We ran PET-OMat-S (machine-learned potential) on InHgBi2P2 in Pm and found that its mean atomic volume is 27 Å³/atom.
We ran r²SCAN on Li3NaK2Cs2Te4 in Fmm2 and found that its formation energy is -1.2 eV per atom.
We ran PET-OMAD-S (machine-learned potential) on Ba2LiNTe in P4/mmm and found that its modulus of rigidity (Hill average) is 33.95 GPa, its Young's modulus (Voigt–Reuss–Hill average) is 79.50 GPa, its second-order elastic constant C11 is 100.7 GPa, its second-order elastic constant C12 is 30.55 GPa, its second-order elastic constant C13 is 7.34 GPa and its second-order elastic constant C33 is 78.26 GPa.
When AuV in P4/mmm is calculated with r²SCAN+SOC, the density of states within about 0.4 eV of the Fermi energy is 1.130 states/eV per atom.
When AgPdY2 in P4/mmm (+2% (110) biaxial strain) is calculated with r²SCAN, the density of states within about 0.2 eV of the Fermi energy is 0.723 states/eV per atom and the average in-plane stress (σxx + σyy)/2 (tensile > 0) is 2.109 GPa.
When Pb3Sn2S3Se2 in R-3m is calculated with r²SCAN, the lowest Γ-point phonon frequency excluding acoustic modes (imaginary reported as negative) is -42.80 cm⁻¹.
We ran N12 on ZnGa2Te2Se2 in C2 and found that its harmonic mean of the directional hole effective masses is 0.232 m_e, its modulus of rigidity (Hill average) is 22.67 GPa, its Young's modulus (Voigt–Reuss–Hill average) is 56.30 GPa, its max. Γ phonon freq. (computed cell) is 233.7 cm⁻¹, its polycrystalline Poisson's ratio ν (Hill average) is 0.242 and its aggregate compressional wave velocity VP is 3.512 km s⁻¹.
When InGaN2 in R3m is calculated with GGA-PBEsol, the formation energy is -0.2 eV per atom.
When Pt2PdBaO6 in Cmmm is calculated with GAM, the formation energy is -0.7 eV per atom.
When Rb2SeF6 in Fm-3m is calculated with r²SCAN+D3(BJ), the calculated lowest direct bandgap is 4.822 eV.
We ran r²SCAN on Pd3Pt2AuIn6 in Immm and found that its formation energy is -0.5 eV per atom.
We ran GGA-PBEsol on Cd5Se3Te2 in R3m and found that its formation energy is -0.5 eV per atom.
We ran PBEsol+DMFT on MnCd2I5Cl in Cm (uniaxial strain ∥ [100]: +3%) and found that its maximum long-time d-shell magnetic moment in the paramagnetic phase is 4.872 μB and its largest instantaneous d-electron local moment is 4.884 μB.
When CuLiTe in F-43m is calculated with PET-OMat-S (machine-learned potential), the modulus of rigidity (Hill average) is 19.22 GPa, the Young's modulus (Voigt–Reuss–Hill average) is 50.70 GPa, the second-order elastic constant C11 is 63.41 GPa, the second-order elastic constant C12 is 38.34 GPa, the second-order elastic constant C44 is 25.60 GPa and the polycrystalline Poisson's ratio ν (Hill average) is 0.319.
We ran PET-MAD-S 1.6 (machine-learned potential) on K4HClBr2 in P2/m and found that its bulk modulus B is 15 GPa.
We ran r²SCAN on Cd5S2Te3 in I-4m2 and found that its harmonic mean of the directional hole effective masses is 0.259 m_e.